r2SCAN-L gives Sc4ZnCuGa2 (P4/mmm) an electronic density of states near the Fermi level (within about 0.2 eV) of 0.730 states/eV per atom.